DFT results

We ran DFT (r2SCAN) on an O atom (bonded to 1 Ga and 2 Zn; 1.70 Å from the defect) at interstitial H (charge +1; as a hydroxyl; nearest metals Ga at 2.4 Å, Zn at 2.6 Å, Ga at 2.6 Å, Ga at 3.1 Å and Zn at 3.1 Å) in InGaZnO4 (amorphous) (remark: not checked against measurements; a learned potential made the glass; without the cell's charged background, about 0.2 eV higher per unit of positive charge; with the core hole its sign may differ) and found that its initial-state contribution to the O 1s binding energy shift from the average over O atoms in the defect-free film is 0.50 eV and its defect-induced initial-state shift in the O 1s binding energy of the same atom is 0.55 eV.